First-principles data

compound, system, theory, remark, ΔE relative to the polar phase [meV per 5-atom cell]
α-In2Se3 monolayer, "in a form with sixfold metals and the middle anion moved along a lattice vector, on the polar form's lattice", DFT-LDA, not checked against measurements, -17.99